| Compound | Space group | Method | DOS at E_F [per eV per atom] |
|---|---|---|---|
| Hf4Mn3Ni | P2/m | r2SCAN meta-GGA | 0.79 |
| Cr6CN3 | P1 | r2SCAN meta-GGA | 0.24 |
| Ca3NiCu2Al6 | R-3m | r2SCAN meta-GGA | 0.33 |
| Au3Al | Immm | r2SCAN meta-GGA | 0.22 |
| Er2Re3Si5 | P4/mnc | r2SCAN meta-GGA | 0.36 |
| Cr3Rh3S8 | P-1 | r2SCAN meta-GGA | 0.30 |
| Sr2PdGa4Ge3 | P-4m2 | r2SCAN meta-GGA | 0.29 |
| Ba2SrBi2 | P4/mbm | r2SCAN+rVV10 | 0.081 |
| Sc6Pd2In | Immm | r2SCAN meta-GGA | 0.77 |
| Pr5B2C5 | P4/ncc | r2SCAN meta-GGA | 0.32 |
| V15Ru | Pm-3m | r2SCAN meta-GGA | 1.41 |
| LaSc2NiIr2Sn3 | Amm2 | r2SCAN meta-GGA | 0.39 |
| La6ScAg5 | Cmmm | r2SCAN meta-GGA | 0.76 |
| ordered Ba0.5Ca0.5AuAl | P-3m1 | r2SCAN meta-GGA | 0.66 |
| LaYSn | I4/mmm | r2SCAN meta-GGA | 0.54 |
| NdFeGe2 | P-1 | r2SCAN meta-GGA | 0.41 |